Computed values

Calculations on Ag2SnSe3 in Cmc21, no. 36 with r2SCAN+rVV10 yield a dE_g/dP of 11.4 meV/GPa, a calculated derivative of the band gap with respect to ln V of -0.55 eV, a calculated direct band gap deformation potential ∂E_g,dir/∂ln V of -0.55 eV and an inverse volume compressibility of 48.6 GPa.
Calculations on Tb3NTe3 in P21/c, no. 14 with r2SCAN+rVV10 yield a C44 of 27.0 GPa, a C55 of 26.8 GPa, a C66 of 21.9 GPa, a C15 of -4.6 GPa, a C25 of -3.5 GPa and a C35 of -6.8 GPa.
Calculations on La2Ni3ZnSb4 in P-4m2, no. 115 with DFT-r2SCAN yield a calculated band gap including spin-orbit coupling of 0.00 eV.
Calculations on RhSi4 in P3121 with DFT-r2SCAN yield a reflectance at 450 nm of 55 %, a reflectance at 550 nm of 54 %, a reflectance at 633 nm of 52 % and a reflectance at 650 nm of 51 %.
With r2SCAN+rVV10, we obtain for PbCeBr6 in R-3, no. 148 a per-atom electron population of the occupied Br(4p) states of 5.3 and a bromine 4p band centre (filled states only, valence band top at zero) of -1.43 eV.
Calculations on CuZn2AlSe4 in I-42m, no. 121 with r2SCAN shifted to the HSE06 gap yield an ordinary index n_o at 589 nm (E ⊥ c) of 2.66 and an index of refraction for c-polarized light (589 nm) of 2.67.
With DFT-r2SCAN, we obtain for VFePd4 in P4/mmm, no. 123 a DOS at the Fermi level of 0.71 per eV per atom.
With DFT-r2SCAN, we obtain for BaBiAlO4 in P21/m, no. 11 an electron density-of-states effective mass of 2.3 mₑ, an electron effective density of states (Nc) at 300 K of 8.6e+19 cm⁻³, a splitting between the lowest and second-lowest conduction bands of 0.05 eV, a hole mass of 9.7 mₑ, a valence-band density-of-states effective mass of 16 mₑ and a valence-band effective DOS at 300 K of 1.6e+21 cm⁻³.
With DFT-r2SCAN, we obtain for Ti6Ni5Rh in C2/m, no. 12 a magnetic moment per atom of 0.17 μB per atom.
With DFT-r2SCAN, we obtain for CaTi2Rh3 in P4/mmm a resistivity × MFP, worst axis of 19.2 ×10⁻¹⁶ Ω m².
Calculations on Ba2Ni in C2/m, no. 12 with r2SCAN+rVV10 yield a volume scaling exponent of the magnetic moment of -0.08 and an inverse volume compressibility of 10.8 GPa.
Calculations on C7H4O2SZn in C2/c with r2SCAN+rVV10 yield a valence-band density-of-states effective mass of 5.4 mₑ, a valence-band effective DOS at 300 K of 3.2e+20 cm⁻³ and an energy separation between the two highest valence bands of 0.00 eV.
Calculations on GaCrGeO6 in P42nm, no. 102 with r2SCAN+U yield a volume scaling exponent of the magnetic moment of 3.12 and an inverse volume compressibility of 233 GPa.
With r2SCAN+rVV10, we obtain for Ba3Ca2As4 in C2/m, no. 12 an interband contribution to ε_2 at 0.5 eV of 1.5, an interband contribution to ε_2 at 0.75 eV of 0.66, an interband contribution to ε_2 at 1 eV of 0.84, an interband contribution to ε_2 at 1.25 eV of 0.84, an interband contribution to ε_2 at 1.5 eV of 0.75 and an interband contribution to ε_2 at 2 eV of 3.4.
With r2SCAN+U, we obtain for YTi2O5 in Pmmn, no. 59 a Bader partial charge averaged over Y sites of 2.28 e, a Bader partial charge averaged over Ti sites of 2.16 e and a Bader partial charge averaged over O sites of -1.32 e.
With r2SCAN+U, we obtain for Cu3(PO4)2 in P21/c an electric field gradient V_zz at P of -2.18 ×10²¹ V/m² and a η of the EFG at P of 0.95.
With DFT-r2SCAN, we obtain for Li3Pd4Ge in I4/mmm, no. 139 a Ge quadrupolar coupling constant C_Q (absolute value) of 6.47 MHz and a frequency of the uppermost Ge NQR line of 1.08 MHz.
With r2SCAN+rVV10, we obtain for Ag2MnGeTe4 in Pmn21, no. 31 an effective mass of electrons of 0.58 mₑ.
With DFT-r2SCAN, we obtain for BaCa2Si2 in P21/m, no. 11 a closest Si–Si contact distance of 2.64 Å, a minimum calcium–silicon bond distance d_min of 2.93 Å and a minimum barium–silicon bond distance d_min of 3.42 Å.
With DFT-r2SCAN, we obtain for BaRh2P2 in I4/mmm, no. 139 an interband contribution to ε_2 at 0.5 eV of 21, an interband contribution to ε_2 at 0.75 eV of 14, an interband contribution to ε_2 at 1 eV of 15, an interband contribution to ε_2 at 1.25 eV of 16, an interband contribution to ε_2 at 1.5 eV of 12 and an interband contribution to ε_2 at 2 eV of 9.0.
Calculations on C12H8Cu3N14O6 in P-1, no. 2 with r2SCAN+rVV10 yield a valence-band effective DOS at 300 K of 3e+20 cm⁻³, a VB1–VB2 splitting in the spin channel of the VBM of 0.12 eV and an absolute VBM↑–VBM↓ separation of 0.32 eV.
Calculations on Co5Si2B in I4/mcm, no. 140 with DFT-r2SCAN yield a volume scaling exponent of the magnetic moment of 1.15 and an inverse volume compressibility of 235 GPa.
With r2SCAN+U, we obtain for Rb2FeSbF6 in I4/mmm, no. 139 an average QTAIM atomic volume of Rb of 27.6 Å3, an average QTAIM atomic volume of Fe of 9.5 Å3, an average QTAIM atomic volume of Sb of 23.4 Å3 and an average QTAIM atomic volume of F of 16.4 Å3.
With DFT-r2SCAN, we obtain for ScHfRh in P4/nmm a Bader partial charge averaged over Sc sites of 1.14 e and a Bader partial charge averaged over Rh sites of -1.89 e.